First-principles data

Calculations on the surface step CH3NC(CH3)NCH* + O* → CH3NC(CH3)NC* + OH* on the (10-15) face of ruthenium with optB88-vdW//rev-vdW-DF2 (remark: the same calculation in rev-vdW-DF2 missed its lab check) yield an activation energy relative to the separately adsorbed reactants of 1.32 eV.
Calculations on MoF5* + AlH3* → AlH3F* + MoF4* on Mo(110) with RPBE//rev-vdW-DF2 (remark: a reactant or product has no intact minimum; further bonds break past the saddle) yield an activation energy relative to the separately adsorbed reactants of 1.06 eV.